[HSE06] Sb on Si's site near the interface of SiO2 on Si(001) (model 3), 1.2 Å into the amorphous SiO2 from interface 2, at a site bonded to 4 O (remark: one site in one model; includes a wider rearrangement of the stack; not converged with the cell's size; this method missed its lab check): vertical level above valence band of Si (charge +1 to 0) = 0.76 eV, relaxation energy after the vertical transition (charge +1 to 0) = 0.28 eV, vertical level above valence band of Si (charge 0 to +1) = 0.07 eV, relaxation energy after the vertical transition (charge 0 to +1) = 0.41 eV, mass-weighted displacement ΔQ between the charge states (+1/0) = 3.7 amu^½ Å
[HSE06] oxygen vacancy near the Si₂N₂O/Si(001) interface, 1.8 Å into the amorphous Si2N2O from interface 2, at a site bonded to 2 Si (remark: one site in one model; the defect moves or rebonds away from this site; its rebonding leaves an atom further out short of a bond; this method missed its lab check): vertical level above valence band of Si (charge +1 to 0) = 0.91 eV, relaxation energy after the vertical transition (charge +1 to 0) = 0.27 eV, vertical level above valence band of Si (charge 0 to +1) = 0.29 eV, relaxation energy after the vertical transition (charge 0 to +1) = 0.36 eV, mass-weighted displacement ΔQ between the charge states (+1/0) = 2.4 amu^½ Å
[HSE06] silicon vacancy near the interface of Hf₀.₅Zr₀.₅O₂/SiO₂ on the (001) surface of Si, 7.2 Å into the Si from interface 1, the upper (001) face of Si against SiO2, at a site bonded to 4 Si (remark: one site in one model; a nearby site is lower; a lower state of another sort isn't counted; this method missed its lab check): vertical level above valence band of Si (charge +1 to 0) = 0.43 eV, relaxation energy after the vertical transition (charge +1 to 0) = 0.19 eV, mass-weighted displacement ΔQ between the charge states (+1/0) = 6.3 amu^½ Å